Calculations on SrAg6Ga2 (P4/mmm) with r2SCAN+rVV10 yield a bulk elastic modulus of 80 GPa.